DFT results

TaCu (P4/nmm, tetragonal), (1 1 0) surface plane by r²SCAN+rVV10 → γ$_{surf}$ 2.58 J/m²
LiBi (P4/mmm) by r²SCAN+rVV10 → mean atomic volume 23.5 Å³ per atom
wurtz-kesterite Ag$_2$ZnSiS$_4$ by a search for surface states (r²SCAN) → computed band gap of the surface at the semilocal level 2.15 eV
AcHf$_2$N$_3$ (Immm, orthorhombic), (0 0 1) surface plane by r2SCAN → γ$_{surf}$ 1.21 J/m²
Ru$_3$Os (P6$_3$/mmc, hexagonal) by r2SCAN → shear modulus G 226 GPa, modulus of elasticity 561 GPa
In$_{17}$Al$_{18}$SiP$_{36}$ (Pm, monoclinic) by r²SCANh → ρ 3.65 g/cm^3, energy above the lowest-energy combination of other phases 33 meV/atom
Li$_3$BiBr$_6$ (C2, monoclinic) by r²SCAN+rVV10 → E$_f$ -1.36 eV per atom
In$_4$SnSe$_8$ (R3m, rhombohedral) by HSE06 → computed smallest valence-to-conduction band separation at the same k-point 0.57 eV
Nb$_5$In$_2$ (C2/m, monoclinic), hydrogen interstitial defect (H$_\text{i}$) by r2SCAN → H binding energy (one added atom) 0.52 eV, volume occupied by a single inserted H atom 2.7 Å3, net cell magnetic moment change ΔM for one added H atom 0.00 μB
low-temperature tetragonal La$_2$CoO$_4$ by HSE06 → computed smallest valence-to-conduction band separation at the same k-point 2.93 eV
ZrTaSi (Pnma, orthorhombic) by r2SCAN → shear modulus G 100 GPa, modulus of elasticity 250 GPa
SrSn3Te4 (P4/mmm), (110) surface by r²SCAN+rVV10 → γ$_{surf}$ 0.34 J/m²
La$_3$AuCl$_3$ (I4$_1$32, cubic) by r²SCAN+rVV10 → mean atomic volume 30.7 Å³ per atom
jacobsite (manganese ferrite), (1 0 0) surface plane by r²SCAN+U → cation-site H$_2$O adsorption energy -1.22 eV, cation-site CO adsorption energy -0.25 eV
Ti$_4$TaIr (C2/m, monoclinic), (0 1 0) surface plane by PET-MAD → MLIP molecular adsorption energy of H$_2$O (MLIP-relaxed structures) -0.91 eV
Y$_3$AlS$_6$ (Cmc2$_1$, orthorhombic), (1 1 0) surface plane by r²SCAN+rVV10 → γ$_{surf}$ 0.77 J/m²
MoGe (P2$_1$3, cubic) by r²SCAN+rVV10 → shear modulus G 118 GPa, modulus of elasticity 297 GPa
Ni3V2O8 (Cmce), neutral O vacancy by r²SCAN+U → net magnetic moment of the vacancy supercell relative to the pristine supercell 0.00 μB
thulium orthoferrite (TmFeO$_3$) (Pnma, orthorhombic) by r²SCAN+U → E$_f$ -2.93 eV per atom
Ti3Rh2Cd3 (P4/mmm), (001) surface by RPBE → CO adsorption energy (RPBE) -0.08 eV
Sc$_2$Zr (C2/m, monoclinic), (1 0 0) surface plane by the study of a molecule's splitting in DFT (r²SCAN, on a path from the gas that only a learned potential relaxed) (remark: on (100)) → r2SCAN activation energy for H$_2$ dissociation from the gas phase 0 eV
Zr$_8$C$_4$O$_3$ (R$\bar{3}$m, rhombohedral) by LDA → shear modulus G 124 GPa, modulus of elasticity 312 GPa
Ni$_7$GeAs$_2$ (I4/mmm, tetragonal) by r2SCAN → shear modulus G 70 GPa, modulus of elasticity 186 GPa
Co$_7$Ni$_2$ (P$\bar{3}$1m, trigonal) by r2SCAN → shear modulus G 99 GPa, modulus of elasticity 258 GPa